DFT results

The (100) facet of CaYMnZrO6 (space group Cc, No. 9) was studied in r2SCAN meta-GGA, where its E_surf equals 1.13 J m-2.

the indium ruthenium oxide In2RuO5 (space group Pnma, No. 62) was studied in r2SCAN meta-GGA, where its volume equals 12.0 A^3/atom.

YCo2Cu3 intermetallic (space group Cmmm, No. 65) was studied in r2SCAN meta-GGA, where its volume equals 14.2 A^3/atom.

Within r²SCAN+rVV10, the manganese scandium selenide Mn2Sc2Se5 (space group C2/m, No. 12) is found to have a magnetization M of 0.00 μB per atom.